Relaxed structures from a DFT study of an ordered monolayer of the phosphonic acid C10H6F17O3P (R-PO(OH)2 → RPO3H* + ½ H2, R = 1H,1H,2H,2H-perfluorodecyl) on bare RuAl(110)

They can include metastable forms, forms that only their symmetry keeps from distorting, and reference structures, such as a clean host or a free molecule. Many lattices were held, and may come from another functional. Learned potentials proposed many of the starting structures, and made any amorphous part.

A slab (20 Al, 20 C, 34 F, 10 H, 6 O, 2 P and 20 Ru atoms), relaxed in rev-vdW-DF2 with the first 20 atoms held:
112
Lattice="-8.9303 8.4196 0 -2.9768 -4.2098 0 0 0 42" pbc="T T F"
Ru -2.977 -2.105 1
Al -4.465 0 1
Al -1.488 0 1
Ru -8.93 2.105 1
Ru -5.954 2.105 1
Ru -2.977 2.105 1
Al -10.419 4.21 1
Al -7.442 4.21 1
Al -4.465 4.21 1
Ru -8.93 6.315 1
Al -4.465 -2.105 3.105
Al -1.488 -2.105 3.105
Ru -5.954 0 3.105
Ru -2.977 0 3.105
Ru 0 0 3.105
Al -7.442 2.105 3.105
Al -4.465 2.105 3.105
Ru -8.93 4.21 3.105
Ru -5.954 4.21 3.105
Al -7.442 6.315 3.105
Al -1.509 -0.016 5.143
Al -4.478 0 5.182
Ru -8.919 2.097 5.207
Ru -5.948 2.12 5.21
Ru -2.973 2.095 5.235
Al -10.371 4.208 5.204
Al -4.475 4.209 5.2
Ru -8.928 6.325 5.209
Ru -2.994 -2.127 5.27
Al -7.439 4.214 5.259
Ru -2.954 0.027 7.228
Ru -0.041 -0.001 7.181
Ru -5.966 -0.002 7.268
Al -7.433 2.094 7.291
Al -4.477 2.09 7.348
Al -7.441 6.325 7.279
Ru -8.921 4.187 7.4
Ru -5.941 4.215 7.437
Al -10.377 6.26 7.356
Al -4.51 -2.064 7.503
O -1.847 -1.386 9.058
O -4.092 -2.553 9.31
O -6.187 4.197 9.588
O -8.81 4.189 9.744
P -2.832 -2.059 10.047
H -9.714 2.653 10.061
O -7.564 6.311 10.162
P -7.443 4.72 10.264
H -10.211 4.825 10.347
H -3.584 0.054 10.685
O -11.041 5.192 10.811
C -3.326 -0.846 11.274
H -5.358 -1.633 11.488
H -2.447 -0.615 11.896
H -7.013 3.203 11.992
C -7.283 4.274 12.013
C -4.522 -1.298 12.124
F -5.492 0.878 12.149
H -9.447 4.214 12.435
H -6.395 4.793 12.411
F -8.966 6.804 12.668
H -4.243 -2.124 12.797
C -8.497 4.449 12.939
C -5.004 -0.13 12.964
F -4.238 3.275 13.282
C -8.639 5.82 13.579
F -3.942 0.399 13.67
H -8.398 3.736 13.77
C -6.121 -0.5 13.989
F -10.931 5.512 14.048
F -7.131 1.643 14.152
F -7.444 6.208 14.163
F -1.416 -0.316 14.737
C -9.746 5.797 14.685
F -5.649 -1.53 14.752
C -6.585 0.658 14.938
F -5.82 4.094 15.386
F -9.449 4.768 15.535
C -1.023 -1.337 15.557
F -5.493 1.158 15.58
C -7.649 0.259 16.027
F -3.275 -1.891 16.119
F -8.765 7.413 16.141
F -8.394 2.503 16.322
C -2.094 -1.521 16.7
F -4.195 3.414 16.741
F -2.821 0.75 16.782
C -7.981 1.418 17.038
F -7.265 4.964 17.455
F -10.6 5.9 17.526
C -2.36 -0.25 17.585
F -6.836 1.736 17.71
C -6.108 5.291 18.105
F -4.595 -0.862 18.165
F -1.18 0.139 18.153
F -9.887 3.315 18.381
C -3.41 -0.486 18.736
F -5.691 4.219 18.838
F -4.128 1.792 18.863
C -9.402 2.258 19.092
F -2.966 -1.491 19.545
C -3.686 0.762 19.639
F -8.257 2.636 19.731
F -8.662 5.777 19.663
F -5.959 0.219 20.232
C -7.478 6.14 20.204
F -2.527 1.134 20.257
C -4.759 0.546 20.76
F -10.643 3.047 20.943
F -7.04 5.153 21.013
F -4.891 1.708 21.441
F -4.379 -0.421 21.622

A slab (20 Al, 20 C, 34 F, 10 H, 6 O, 2 P and 20 Ru atoms), relaxed in rev-vdW-DF2 with the first 20 atoms held:
112
Lattice="-8.9303 8.4196 0 -2.9768 -4.2098 0 0 0 42" pbc="T T F"
Ru -2.977 -2.105 1
Al -4.465 0 1
Al -1.488 0 1
Ru -8.93 2.105 1
Ru -5.954 2.105 1
Ru -2.977 2.105 1
Al -10.419 4.21 1
Al -7.442 4.21 1
Al -4.465 4.21 1
Ru -8.93 6.315 1
Al -4.465 -2.105 3.105
Al -1.488 -2.105 3.105
Ru -5.954 0 3.105
Ru -2.977 0 3.105
Ru 0 0 3.105
Al -7.442 2.105 3.105
Al -4.465 2.105 3.105
Ru -8.93 4.21 3.105
Ru -5.954 4.21 3.105
Al -7.442 6.315 3.105
Al -10.426 4.214 5.112
Ru -2.965 -2.104 5.222
Al -7.43 0.004 5.243
Al -4.473 0.008 5.198
Al -1.51 0.007 5.164
Ru -5.96 2.103 5.215
Ru -2.966 2.122 5.199
Al -7.411 4.208 5.196
Ru -8.945 2.107 5.251
Ru -8.931 6.315 5.299
Ru -9.025 4.152 7.171
Ru -8.912 8.394 7.18
Al -4.459 -2.125 7.325
Ru -2.969 0.008 7.268
Al -4.453 2.092 7.275
Ru -5.931 4.187 7.35
Ru -5.911 -0.021 7.406
Al -7.44 2.118 7.379
Al -1.554 -2.095 7.504
Al -7.452 6.214 7.572
O -10.324 5.999 9.374
O -7.777 6.491 9.448
O -6.068 -0.044 9.61
O -5.72 4.161 9.636
O -7.457 2.135 9.651
H -6.684 2.771 9.816
P -7.367 0.566 10.097
P -9.086 6.313 10.217
H -0.631 0.193 10.494
C -0.488 -0.638 11.208
O -8.981 5.079 11.235
H -2.622 -1.04 11.471
H -8.736 2.342 11.774
H -8.157 5.07 11.767
H -8.522 8.009 11.808
C -7.366 0.608 11.915
C -1.726 -0.859 12.089
F -2.423 1.419 12.22
H -4.885 3.887 12.24
H -6.325 0.538 12.262
C -8.06 1.86 12.499
H -1.583 -1.737 12.74
H -7.307 2.613 12.782
C -2.001 0.34 12.974
F -7.05 5.028 13.331
F -4.229 -0.344 13.398
F -0.847 0.733 13.628
C -8.868 1.519 13.729
F -9.829 3.696 13.709
C -3.086 0.036 14.059
F -3.995 2.216 14.294
C -9.323 2.753 14.571
F -5.208 4.887 14.559
F -2.639 -1.025 14.799
C -3.45 1.203 15.039
F -8.605 6.412 15.044
F -8.194 3.258 15.151
F -5.61 0.349 15.59
F -2.304 1.647 15.629
C -7.421 6.681 15.678
F -10.988 4.758 15.98
C -4.469 0.817 16.178
F -5.424 2.991 16.371
F -7.03 5.58 16.379
C -10.626 3.652 16.693
F -3.915 -0.17 16.937
C -4.862 2.007 17.128
F -0.986 -1.158 17.162
F -9.447 3.899 17.334
F -7.054 1.242 17.681
F -3.722 2.482 17.711
C -8.744 7.573 17.787
F -3.572 -2.816 18.043
C -5.883 1.64 18.266
F -6.675 3.886 18.532
F -8.33 6.5 18.522
C -3.068 -3.858 18.767
F -5.378 0.611 19.005
C -6.208 2.821 19.245
F -10.82 4.945 19.341
F -2.283 -0.399 19.373
F -8.47 2.187 19.789
C -1.103 0.021 19.919
F -5.066 3.187 19.897
F -5.016 -1.986 20.194
C -7.279 2.503 20.342
F -9.519 7.446 20.696
C -1.444 1.218 20.869
F -6.876 1.487 21.134
F -7.44 3.61 21.103
F -3.31 -2.52 21.476
F -2.299 0.769 21.816

A slab (20 Al, 20 C, 34 F, 10 H, 6 O, 2 P and 20 Ru atoms), relaxed in rev-vdW-DF2 with the first 20 atoms held:
112
Lattice="2.9768 8.4196 0 -5.9535 4.2098 0 0 0 42" pbc="T T F"
Ru -2.977 2.105 1
Ru 0 2.105 1
Al -4.465 4.21 1
Al -1.488 4.21 1
Al 1.488 4.21 1
Ru -2.977 6.315 1
Ru 0 6.315 1
Al -1.488 8.42 1
Al 1.488 8.42 1
Ru -2.977 10.524 1
Ru 0 0 3.105
Al -1.488 2.105 3.105
Ru -2.977 4.21 3.105
Ru 0 4.21 3.105
Al -4.465 6.315 3.105
Al -1.488 6.315 3.105
Al 1.488 6.315 3.105
Ru -2.977 8.42 3.105
Ru 0 8.42 3.105
Al -1.488 10.524 3.105
Al 1.49 4.215 5.148
Ru 0.003 2.103 5.186
Al -4.482 4.207 5.227
Al -1.488 4.204 5.188
Ru -2.961 6.298 5.201
Al -1.494 8.417 5.169
Al 1.512 8.421 5.213
Ru -0.022 10.521 5.222
Ru -0.001 6.323 5.29
Ru -2.977 10.533 5.259
Ru 0.06 4.161 7.24
Ru -3.017 8.414 7.216
Al -1.468 2.122 7.294
Ru -2.951 4.175 7.294
Al -4.429 6.291 7.264
Ru -0.025 8.486 7.258
Ru 0.017 0.07 7.389
Al -1.532 6.301 7.447
Al 1.5 6.373 7.469
Al -1.543 10.529 7.488
O 1.123 6.213 9.351
O -1.457 6.313 9.488
O -5.648 4.41 9.644
O -1.524 10.514 9.564
O -3.029 4.086 9.654
O 0.011 8.431 9.665
H -0.72 9.124 9.812
H -2.693 4.996 9.883
P -0.107 6.865 9.985
P -4.506 3.54 10.108
H 1.432 4.986 11.516
C 0.048 6.657 11.763
H -2.614 2.275 11.944
C -4.426 3.52 11.92
H -0.225 4.482 11.936
C 0.547 5.246 12.12
H 0.778 7.412 12.098
H -4.02 4.497 12.239
H -0.916 6.879 12.25
H -1.147 9.828 12.318
H -2.48 11.883 12.301
C -0.606 10.776 12.464
F -3.301 7.822 13.398
C 0.923 5.224 13.586
F 0.594 2.879 13.789
F 1.893 6.187 13.825
C -3.297 2.525 13.95
F 1.424 9.339 13.916
F -2.401 3.562 14.141
C -4.46 8.074 14.099
F -0.172 5.551 14.35
F -0.638 8.64 14.363
C 0.268 9.646 14.595
F -1.468 11.275 14.632
F -2.405 6.421 15.514
C -4.159 8.032 15.641
F -4.46 5.685 15.919
F -3.274 9.035 15.922
F 2.328 8.076 16.101
C 0.571 9.693 16.134
C -3.566 6.683 16.181
F 0.627 4.062 16.299
F -1.507 2.276 16.358
F 0.263 7.351 16.483
C 1.153 8.356 16.734
F -0.592 9.984 16.783
F -1.523 5.081 17.659
C -3.268 6.705 17.728
F -2.363 7.696 17.978
F -3.585 4.36 18.057
C -2.692 5.363 18.303
C 1.416 8.398 18.285
F -2.76 11.007 18.266
F -4.428 6.989 18.386
F -0.679 0.987 18.547
F 1.136 6.042 18.618
C 2.004 7.065 18.88
F 0.236 8.663 18.914
C -2.408 5.392 19.846
F -0.678 3.719 19.851
F -1.491 6.364 20.119
F -2.728 3.041 20.267
C -1.848 4.053 20.435
C 2.257 7.104 20.427
F -3.563 5.674 20.514
F -2.001 9.598 20.464
F -2.776 12.283 20.702
F -4.064 8.981 20.898
C -3.161 9.975 21.042
F 1.093 7.401 21.074
F -1.637 4.228 21.758
F -2.944 10.175 22.361

A slab (20 Al, 20 C, 34 F, 10 H, 6 O, 2 P and 20 Ru atoms), relaxed in rev-vdW-DF2 with the first 20 atoms held:
112
Lattice="-8.9303 8.4196 0 -2.9768 -4.2098 0 0 0 42" pbc="T T F"
Ru -2.977 -2.105 1
Al -4.465 0 1
Al -1.488 0 1
Ru -8.93 2.105 1
Ru -5.954 2.105 1
Ru -2.977 2.105 1
Al -10.419 4.21 1
Al -7.442 4.21 1
Al -4.465 4.21 1
Ru -8.93 6.315 1
Al -4.465 -2.105 3.105
Al -1.488 -2.105 3.105
Ru -5.954 0 3.105
Ru -2.977 0 3.105
Ru 0 0 3.105
Al -7.442 2.105 3.105
Al -4.465 2.105 3.105
Ru -8.93 4.21 3.105
Ru -5.954 4.21 3.105
Al -7.442 6.315 3.105
Al -1.519 -0.029 5.125
Al -4.472 0.002 5.185
Ru -8.93 2.095 5.212
Ru -5.946 2.115 5.209
Ru -2.963 2.101 5.24
Al -10.367 4.203 5.185
Al -4.477 4.208 5.199
Ru -8.927 6.319 5.22
Ru -3 -2.14 5.284
Al -7.434 4.208 5.253
Ru -0.042 0.038 7.148
Ru -2.926 0.058 7.218
Ru -5.969 0.01 7.265
Al -7.448 2.096 7.289
Al -7.447 6.331 7.338
Al -4.472 2.089 7.355
Ru -8.932 4.196 7.367
Ru -5.94 4.196 7.423
Al -10.375 6.289 7.391
Al -4.501 -2.028 7.576
O -1.775 -1.43 9.131
O -4.176 -2.285 9.445
O -6.199 4.133 9.608
O -7.511 6.365 9.726
O -8.822 4.25 9.755
H -9.684 2.747 9.864
P -2.841 -1.946 10.123
P -7.434 4.804 10.169
H -10.338 4.857 10.433
H -3.316 0.248 10.737
O -11.18 5.201 10.87
C -3.126 -0.658 11.342
H -5.214 -1.192 11.71
H -2.189 -0.497 11.899
C -7.309 4.879 11.971
H -8.678 6.588 11.971
H -6.329 5.341 12.191
C -4.304 -0.945 12.281
F -5.006 1.336 12.332
H -7.274 3.853 12.372
H -9.382 5.085 12.615
C -8.465 5.689 12.575
H -4.08 -1.786 12.956
C -4.597 0.282 13.129
F -6.85 -0.318 13.534
F -3.445 0.691 13.773
F -0.637 -0.353 13.921
F -10.052 2.825 13.964
C -8.155 6.161 13.979
C -5.701 0.029 14.204
F -6.585 2.227 14.418
F -10.479 6.107 14.446
C -9.372 6.9 14.626
F -7.805 5.105 14.784
F -5.294 -1.039 14.954
C -6.033 1.222 15.168
F -4.871 1.67 15.723
F -5.208 4.606 15.779
C -9.247 7.245 16.147
F -1.443 0.931 16.18
F -2.681 -0.908 16.346
C -7.028 0.861 16.336
F -11.059 3.725 16.327
F -7.966 3.046 16.547
C -1.506 -0.321 16.72
F -9.189 6.075 16.848
F -6.463 -0.125 17.091
C -7.382 2.062 17.289
F -6.22 2.535 17.83
F -6.569 5.498 17.924
F -3.728 0.666 18.23
C -1.495 -0.189 18.287
F -5.044 -2.096 18.529
C -8.359 1.696 18.465
F -0.243 0.186 18.68
F -1.785 -1.409 18.824
C -2.522 0.864 18.84
F -9.194 3.92 18.76
F -7.823 0.671 19.19
C -8.657 2.876 19.453
F -7.492 3.279 20.039
F -7.876 6.349 20.136
C -2.741 0.795 20.389
F -4.867 1.92 20.381
C -9.651 2.529 20.614
F -3.328 -0.394 20.707
F -6.071 -1.067 20.827
F -1.528 0.874 21.012
C -3.654 1.924 20.978
F -9.826 3.644 21.36
F -6.177 5.762 21.402
F -3.82 1.686 22.298

A slab (20 Al, 20 C, 34 F, 10 H, 6 O, 2 P and 20 Ru atoms), relaxed in rev-vdW-DF2 with the first 20 atoms held:
112
Lattice="2.9768 8.4196 0 -5.9535 4.2098 0 0 0 42" pbc="T T F"
Ru -2.977 2.105 1
Ru 0 2.105 1
Al -4.465 4.21 1
Al -1.488 4.21 1
Al 1.488 4.21 1
Ru -2.977 6.315 1
Ru 0 6.315 1
Al -1.488 8.42 1
Al 1.488 8.42 1
Ru -2.977 10.524 1
Ru 0 0 3.105
Al -1.488 2.105 3.105
Ru -2.977 4.21 3.105
Ru 0 4.21 3.105
Al -4.465 6.315 3.105
Al -1.488 6.315 3.105
Al 1.488 6.315 3.105
Ru -2.977 8.42 3.105
Ru 0 8.42 3.105
Al -1.488 10.524 3.105
Al -1.487 4.208 5.15
Al -4.471 4.201 5.155
Ru -2.998 6.321 5.216
Ru -0.004 6.322 5.209
Al -4.452 8.43 5.23
Al -1.499 8.416 5.248
Al 1.493 8.408 5.23
Ru -2.978 10.518 5.203
Ru 0.017 10.505 5.203
Ru 0.008 2.112 5.289
Ru -2.966 4.243 7.194
Ru -5.85 4.149 7.276
Ru -0.087 4.298 7.263
Al 1.509 6.32 7.32
Al -1.535 6.371 7.286
Al -1.441 10.494 7.255
Al -1.526 2.059 7.379
Al -4.46 6.393 7.45
Ru 0.01 8.375 7.383
Ru -2.986 8.455 7.435
O -1.244 2.545 9.204
O -4.926 5.611 9.182
O -2.753 8.43 9.641
O -0.124 8.429 9.61
P -0.205 1.774 10.044
O -1.341 10.572 10.012
H -2.187 11.073 10.063
P -1.444 8.966 10.194
H 1.218 8.649 10.255
O 2.142 8.894 10.675
H 0.879 3.65 10.959
C 0.309 2.821 11.416
H -1.649 3.796 11.57
H -4.951 6.448 12.047
C -1.395 8.646 11.965
H -1.488 7.555 12.075
H -3.323 9.72 12.095
C -0.897 3.331 12.23
H -0.394 8.911 12.345
F 0.104 5.457 12.598
C -2.512 9.359 12.749
F -1.443 11.512 12.735
H -1.383 2.501 12.768
C -0.448 4.362 13.249
F -2.515 5.514 13.369
H -2.973 8.665 13.465
C -1.983 10.532 13.55
F 1.957 7.559 13.568
F 0.54 3.83 14.053
C -1.59 4.896 14.18
F -0.966 10.106 14.376
C -3.094 11.192 14.424
F -0.547 6.97 14.713
F -2.176 3.814 14.773
F -5.004 4.865 14.782
F -3.714 10.18 15.109
C -1.157 5.9 15.312
F -3.216 7.104 15.414
F 1.305 9.317 15.482
C -2.635 12.265 15.465
F -0.27 5.26 16.122
C -2.319 6.457 16.218
C 2.153 8.661 16.327
F -1.739 11.684 16.309
F -1.259 8.532 16.731
F 0.27 2.289 16.84
F -2.931 5.4 16.823
F 1.489 7.634 16.932
C -1.853 7.464 17.34
C -0.367 1.243 17.447
F -2.426 2.445 17.501
F -3.921 8.655 17.483
F -0.948 6.828 18.136
C -1.537 1.817 18.323
F -5.454 4.81 18.279
C -3.003 8.015 18.262
F -0.492 3.904 18.829
F -1.945 10.1 18.763
F -3.597 6.959 18.892
F 0.82 9.193 18.951
C -1.096 2.835 19.427
C -2.528 9.022 19.366
F -3.172 4.048 19.553
F 1.379 6.066 19.583
F -1.621 8.405 20.177
F -0.213 2.23 20.272
C -2.255 3.41 20.31
C -3.654 9.59 20.295
F -2.865 2.431 21.012
F -4.265 8.603 20.982
F -1.721 4.299 21.178
F -3.077 10.437 21.179

A slab (12 Al, 10 C, 17 F, 5 H, 3 O, 1 P and 12 Ru atoms), relaxed in rev-vdW-DF2 with the first 12 atoms held:
60
Lattice="-5.9535 4.2098 0 -2.9768 -4.2098 0 0 0 42" pbc="T T F"
Ru -2.977 -2.105 1
Al -7.442 0 1
Al -4.465 0 1
Al -1.488 0 1
Ru -5.954 2.105 1
Ru -2.977 2.105 1
Al -4.465 -2.105 3.105
Al -1.488 -2.105 3.105
Ru -5.954 0 3.105
Ru -2.977 0 3.105
Ru 0 0 3.105
Al -4.465 2.105 3.105
Al -4.467 -0.004 5.149
Ru -2.972 -2.109 5.21
Al -7.448 0.002 5.243
Al -1.478 -0.002 5.178
Ru -2.986 2.109 5.214
Ru -5.951 2.102 5.268
Ru -3.001 -0.011 7.201
Al -4.475 -2.126 7.302
Ru -5.824 -0.003 7.297
Ru -0.094 0.017 7.347
Al -1.559 -2.166 7.372
Al -4.394 2.234 7.393
O -4.869 1.356 9.088
O -6.951 2.772 9.159
H -7.319 0.085 9.342
P -6.113 1.728 9.941
O -7.008 0.455 10.253
H -3.46 2.084 11.25
F -4.504 -0.344 11.41
H -5.636 3.435 11.479
C -5.61 2.339 11.56
F -1.835 0.374 12.024
C -4.211 1.924 12.039
H -6.389 2.038 12.276
C -4.158 0.477 12.466
F -2.812 -1.435 12.869
C -2.764 -0.068 12.931
H -3.922 2.551 12.897
F -5.079 0.225 13.474
F -2.918 -3.983 13.88
C -2.281 0.321 14.374
F -5.206 -2.523 14.459
F -6.88 2.584 14.617
C -0.869 -0.267 14.754
F -3.187 -0.141 15.281
F -6.969 -0.073 15.667
C -0.369 0.041 16.212
F -4.98 2.269 16.347
F -3.263 -2.815 16.365
C -7.889 -0.589 16.535
F -1.275 -0.455 17.101
F -5.016 -0.446 17.498
C -7.374 -0.336 17.992
F -7.279 1.008 18.208
F -3.013 1.908 18.163
C -5.969 -0.958 18.306
F -5.281 3.34 18.883
F -5.656 -0.664 19.587

A slab (12 Al, 10 C, 17 F, 5 H, 3 O, 1 P and 12 Ru atoms), relaxed in rev-vdW-DF2 with the first 12 atoms held:
60
Lattice="-5.9535 4.2098 0 -2.9768 -4.2098 0 0 0 42" pbc="T T F"
Ru -2.977 -2.105 1
Al -7.442 0 1
Al -4.465 0 1
Al -1.488 0 1
Ru -5.954 2.105 1
Ru -2.977 2.105 1
Al -4.465 -2.105 3.105
Al -1.488 -2.105 3.105
Ru -5.954 0 3.105
Ru -2.977 0 3.105
Ru 0 0 3.105
Al -4.465 2.105 3.105
Ru -2.996 -2.114 5.234
Al -7.46 -0.01 5.21
Al -4.477 -0.01 5.164
Al -1.455 -0.019 5.207
Ru -5.947 2.098 5.2
Ru -2.958 2.085 5.243
Ru -3.002 0.047 7.22
Al -1.504 -2.114 7.28
Ru -5.933 0.05 7.256
Al -4.463 2.148 7.331
Ru -5.971 4.172 7.418
Al -4.457 -2.074 7.506
O -4.249 -1.879 9.377
O -0.153 -0.003 9.595
P -3.856 -3.068 10.28
H -3.055 0.199 10.35
C -2.38 0.606 11.125
H -6.307 -1.642 11.188
O -2.924 -2.467 11.444
H -8.034 1.257 11.536
H -2.119 -0.222 11.801
F -5.275 0.934 11.796
C -3.029 1.766 11.883
H -5.293 -2.01 12.604
C -4.261 1.336 12.655
F -5.175 3.507 12.666
F -3.995 0.261 13.479
C -4.806 2.506 13.535
F -7.054 1.729 13.729
F -6.747 -1.25 14.306
F -1.029 0.184 14.344
C -6.018 2.217 14.483
C -0.588 -0.728 15.262
F -5.641 1.269 15.384
F -2.825 -1.491 15.573
F -8.473 -0.19 15.956
F -2.586 1.234 16.188
C -1.76 -1.007 16.276
C -2.225 0.265 17.078
F -7.304 2.263 17.177
F -4.508 -0.414 17.342
F -1.172 0.715 17.825
F -4.27 2.292 18.01
C -3.43 0.029 18.051
C -3.894 1.299 18.845
F -3.085 -0.916 18.973
F -4.956 0.95 19.607
F -2.913 1.754 19.654

A slab (12 Al, 10 C, 17 F, 5 H, 3 O, 1 P and 12 Ru atoms), relaxed in rev-vdW-DF2 with the first 12 atoms held:
60
Lattice="-5.9535 4.2098 0 -2.9768 -4.2098 0 0 0 42" pbc="T T F"
Ru -2.977 -2.105 1
Al -7.442 0 1
Al -4.465 0 1
Al -1.488 0 1
Ru -5.954 2.105 1
Ru -2.977 2.105 1
Al -4.465 -2.105 3.105
Al -1.488 -2.105 3.105
Ru -5.954 0 3.105
Ru -2.977 0 3.105
Ru 0 0 3.105
Al -4.465 2.105 3.105
Al -7.427 0.022 5.148
Al -1.513 0.015 5.146
Ru -2.969 -2.105 5.223
Al -4.459 0.006 5.17
Ru -2.996 2.118 5.228
Ru -5.945 2.127 5.318
Ru -5.957 -0.061 7.225
Ru -2.963 -0.009 7.247
Ru -5.975 4.176 7.181
Al -4.46 -2.118 7.34
Al -1.545 -2.154 7.523
Al -4.434 2.062 7.622
O -7.316 1.991 9.41
O -4.726 2 9.52
H -2.763 -3.852 10.144
P -6.056 2.226 10.249
H -2.044 0.733 10.654
C -6.103 3.888 10.933
C -1.554 0.098 11.413
O -6.202 1.202 11.468
H -2.214 -0.764 11.588
H -8.328 -0.274 11.738
H -5.38 1.034 11.973
F -6.047 -1.671 12.316
F -3.49 -2.334 12.611
C -1.45 0.859 12.713
F -3.792 0.589 13.074
C -2.776 1.522 13.185
F -1.024 0.025 13.729
F -6.696 -0.027 14.194
C -5.748 -2.161 14.671
F -5.097 2.49 14.651
F -4.543 -1.57 14.919
C -6.886 -1.127 14.983
F -2.919 0.973 15.495
F -1.979 -2.738 15.906
C -6.95 -0.644 16.478
F -0.35 -0.176 16.551
F -5.738 -0.098 16.792
C -8.071 0.421 16.767
F -4.199 2.486 17.279
F -3.089 -1.069 17.737
C -8.06 0.999 18.224
F -4.459 -2.688 18.327
C -3.229 -2.16 18.52
F -6.869 1.623 18.456
F -8.212 -0.023 19.114
F -3.121 -1.78 19.813

A slab (12 Al, 10 C, 17 F, 5 H, 3 O, 1 P and 12 Ru atoms), relaxed in rev-vdW-DF2 with the first 12 atoms held:
60
Lattice="-5.9535 4.2098 0 -2.9768 -4.2098 0 0 0 42" pbc="T T F"
Ru -2.977 -2.105 1
Al -7.442 0 1
Al -4.465 0 1
Al -1.488 0 1
Ru -5.954 2.105 1
Ru -2.977 2.105 1
Al -4.465 -2.105 3.105
Al -1.488 -2.105 3.105
Ru -5.954 0 3.105
Ru -2.977 0 3.105
Ru 0 0 3.105
Al -4.465 2.105 3.105
Al -7.42 -0.005 5.135
Al -1.496 -0.012 5.148
Ru -5.936 -2.112 5.234
Al -4.474 -0.001 5.176
Ru -5.96 2.108 5.221
Ru -2.988 -2.112 5.325
Ru -8.893 0.002 7.18
Ru -5.996 -0.036 7.237
Ru -2.952 0.068 7.228
Al -4.492 2.071 7.345
Al -7.387 2.154 7.497
Al -4.469 -2.046 7.665
O -7.558 1.895 9.364
O -4.135 -2.017 9.558
H -0.379 -0.489 9.699
P -2.873 -2.604 10.206
O -0.073 0.043 10.485
H -6.348 1.829 11.577
H -2.451 -0.897 11.808
C -2.519 -1.997 11.863
H -7.231 0.49 12.345
C -7.139 1.585 12.303
H -3.346 -2.268 12.539
F -4.368 1.968 13.112
F -0.602 -0.779 13.713
C -6.671 2.051 13.664
F -5.341 0.087 13.785
C -5.269 1.44 14.007
F -7.573 1.692 14.638
F -2.414 1.555 14.865
F -3.417 -0.317 15.521
C -4.731 1.67 15.46
C -3.321 1.026 15.742
F -4.654 3.017 15.674
F -5.625 1.128 16.335
F -3.44 -3.056 16.656
F -1.466 -0.746 17.226
C -2.785 1.251 17.204
F -5.653 -1.615 17.42
C -1.386 0.591 17.489
F -3.688 0.728 18.083
F -7.445 0.768 18.49
C -3.855 -3.452 18.962
F -5.386 3.043 18.99
C -8.388 0.161 19.24
F -3.802 -2.125 19.276
F -1.745 0.133 19.811
F -8.094 0.36 20.545

A slab (28 Al, 20 C, 34 F, 10 H, 6 O, 2 P and 28 Ru atoms), relaxed in rev-vdW-DF2 with the first 28 atoms held:
128
Lattice="8.9303 8.4196 0 -5.9535 4.2098 0 0 0 42" pbc="T T F"
Ru -2.977 2.105 1
Ru 0 2.105 1
Al -4.465 4.21 1
Al -1.488 4.21 1
Al 1.488 4.21 1
Al 4.465 4.21 1
Ru -2.977 6.315 1
Ru 0 6.315 1
Ru 2.977 6.315 1
Ru 5.954 6.315 1
Al 1.488 8.42 1
Al 4.465 8.42 1
Al 7.442 8.42 1
Ru 2.977 10.524 1
Ru 0 0 3.105
Al -1.488 2.105 3.105
Al 1.488 2.105 3.105
Ru -2.977 4.21 3.105
Ru 0 4.21 3.105
Ru 2.977 4.21 3.105
Al -1.488 6.315 3.105
Al 1.488 6.315 3.105
Al 4.465 6.315 3.105
Ru 0 8.42 3.105
Ru 2.977 8.42 3.105
Ru 5.954 8.42 3.105
Al 1.488 10.524 3.105
Al 4.465 10.524 3.105
Ru 0.015 2.11 5.228
Al -4.458 4.209 5.183
Al -1.495 4.212 5.191
Al 1.503 4.213 5.214
Ru -2.998 6.322 5.223
Ru 0.005 6.313 5.191
Ru 2.988 6.308 5.211
Al -1.486 8.418 5.234
Al 1.47 8.417 5.197
Al 4.471 8.415 5.165
Al 7.439 8.422 5.172
Ru 2.965 10.518 5.212
Ru 5.953 10.523 5.193
Ru 5.962 6.316 5.292
Ru 2.995 8.444 7.222
Ru 8.915 8.419 7.234
Ru 5.947 8.509 7.248
Al -1.472 2.135 7.319
Ru -2.989 4.173 7.294
Ru -0.012 4.246 7.281
Al -1.505 6.28 7.279
Al 1.526 6.29 7.312
Ru 0.024 8.322 7.339
Al 4.442 10.556 7.31
Ru 2.983 4.193 7.365
Al 4.445 6.296 7.393
Al 1.465 2.091 7.489
Al 1.505 10.522 7.498
O 4.675 6.655 9.246
O 1.486 1.984 9.394
O 1.293 10.61 9.419
O 3.21 3.88 9.654
H -1.222 8.378 9.908
O -0.234 8.665 9.939
P 5.874 6.049 9.994
H 0.323 4.579 10.146
F 5.64 9.138 10.107
P 2.11 3.037 10.312
C 0.814 4.074 11.001
F 4.623 11.264 10.962
F 3.867 8.588 11.346
C 5.181 9.006 11.408
H 0.073 3.4 11.464
H 1.995 5.841 11.505
H -2.379 6.22 11.589
O -3.297 6.556 11.643
F -0.591 6.373 11.706
C 5.774 6.533 11.735
H 7.103 8.265 11.906
C 5.178 10.484 11.931
C 1.368 5.089 12.013
F -2.437 2.444 12.101
H 4.766 6.236 12.067
C 6.057 7.997 12.125
H 0.543 10.106 12.269
F -5.242 4.529 12.661
C 0.219 5.793 12.69
H 1.971 4.59 12.789
F 1.362 7.839 12.947
H 5.911 8.097 13.212
F 3.145 10.297 13.208
C 4.428 10.769 13.278
F -0.575 4.899 13.373
F -1.369 8.226 13.402
C -4.592 3.87 13.662
C 0.623 6.939 13.667
F -3.325 4.361 13.796
F 5.087 10.091 14.271
F 0.878 2.297 14.427
C -0.563 7.687 14.373
F 4.369 6.345 14.571
F 1.419 6.405 14.647
F 8.171 8.214 14.747
F 0.871 9.579 14.811
C -5.376 4.182 14.987
F -1.291 6.782 15.085
C -0.138 8.841 15.363
C 0.808 1.448 15.495
F -1.425 2.259 15.69
C 4.632 5.614 15.699
F 3.529 4.878 16.02
F 3.444 8.309 15.986
F 3.933 11.746 15.976
F -3.957 5.699 16.166
C -0.327 1.961 16.443
F 0.534 4.205 16.455
F 6.057 7.32 16.546
F 0.321 8.268 16.509
C 4.924 6.624 16.865
C 3.766 7.649 17.137
F -0.649 0.977 17.334
C 0.037 3.241 17.266
F 2.675 6.957 17.575
F 5.11 9.532 17.797
F -1.085 3.707 17.857
F 5.138 5.926 18.015
F 0.945 2.959 18.223
C 4.09 8.746 18.205
F 2.988 9.515 18.362
F 4.407 8.192 19.393
